Simulation summary

[scalar-relativistic Hartree-Fock] isolated neutral Cs–Ir diatomic system, lowest potential curve found, separated-atom asymptote set to zero (remark: not checked against measurements): energy relative to the separated atoms at R = 0.4 Å = 8902.1 eV, energy relative to the separated atoms at R = 0.45 Å = 6204.4 eV, energy relative to the separated atoms at R = 0.5 Å = 4483.3 eV, energy relative to the separated atoms at R = 0.6 Å = 2504.8 eV, energy relative to the separated atoms at R = 0.7 Å = 1453.4 eV, energy relative to the separated atoms at R = 0.8 Å = 872.6 eV
[scalar-relativistic MP2] an isolated pair of neutral Ca and Mo atoms, lowest electronic state found, relative to the separate atoms (remark: not checked against measurements): energy relative to the separated atoms at R = 1.4 Å = 20.57 eV, energy relative to the separated atoms at R = 1.5 Å = 12.91 eV, energy relative to the separated atoms at R = 1.6 Å = 8.162 eV, energy relative to the separated atoms at R = 2.4 Å = 0.853 eV, energy relative to the separated atoms at R = 2.6 Å = 0.176 eV, energy relative to the separated atoms at R = 2.8 Å = -0.197 eV